Computed values

LDA run on Sn2GeSi (No. 187) finished: density of states within about 0.4 eV of the Fermi energy = 0.084 states/eV per atom